trigonal MoNa2F6 [P-31m], -0.75% biaxial strain in the (10-10) plane by HSE06 -> net magnetization 0.22 μB per atom